ωB97M-V/SMD//B3LYP-D4 with no outer waters run on [CrO3F2]2- (solvent: water), trigonal bipyramid, spin singlet finished: Wiberg bond order of the Cr–F bond = 0.35, Cr–oxo bond order (Wiberg) = 1.55